With r2SCAN + Boltzmann transport, we obtain for the (110) surface of PtAl2 in the fluorite structure after adsorption of one O atom per simulation cell (148 Å² surface supercell) (remark: this method missed its lab check on pure metals) a drift-momentum loss fraction 1 − p on electron scattering (specular = 0) of 0.535, a current-direction-averaged slope of film resistivity versus inverse thickness per surface, thick-film limit of 7.78 μΩ cm nm, a thickness-normalised excess resistivity Δρ·d for one surface of a thick film, current in the [1-10] direction of 7.18 μΩ cm nm, a thickness-normalised excess resistivity Δρ·d for one surface of a thick film, current in the [001] direction of 8.38 μΩ cm nm, a diffuse-scattering cross-section of a single defect of 25.3 Å² and a rise in ρd above the clean-surface value, normalised to one defect per nm² of 3.68 μΩ cm nm.
With r2SCAN + Boltzmann transport, we obtain for MnP-type PtSi(010) under a thin melt-quenched Al2O3 layer (layer of 49 atoms per nm², mean of 2 samples, 134 Å² surface cell) (remark: this method missed its lab check on pure metals; a learned potential made the layer) a drift-momentum loss fraction 1 − p on electron scattering (specular = 0) of 0.845, a current-direction-averaged slope of film resistivity versus inverse thickness per surface, thick-film limit of 24.61 μΩ cm nm, a thickness-normalised excess resistivity Δρ·d for one surface of a thick film, current in the [100] direction of 23.03 μΩ cm nm and a thickness-normalised excess resistivity Δρ·d for one surface of a thick film, current in the [001] direction of 26.20 μΩ cm nm.
Calculations on F/Ir(111) (fcc Ir) at 7.8 F atoms/nm² after random deposition and annealing (ensemble average over 2 supercells, each 102 Å² in surface area) with r2SCAN + Boltzmann transport (remark: this method missed its lab check) yield a drift-momentum loss fraction 1 − p on electron scattering (specular = 0) of 0.818 and a resistivity size-effect coefficient per surface, Δρ × t, thick-film limit of 4.80 μΩ cm nm.
Calculations on Al-terminated θ-CuAl2(001) with a flat, clean surface (1×1 lateral periodicity) with PBEsol + Boltzmann transport (remark: the same calculation in r2SCAN missed its lab check on pure metals) yield a drift-momentum loss fraction 1 − p on electron scattering (specular = 0) of 0.176, a resistivity size-effect coefficient per surface, Δρ × t, thick-film limit of 3.34 μΩ cm nm, a degree of diffuse electron scattering 1 - p without relaxation (0 when purely specular) of 0.178 and a fully diffuse value of one surface's contribution to (ρ − ρ0)d in a thick film of 18.98 μΩ cm nm.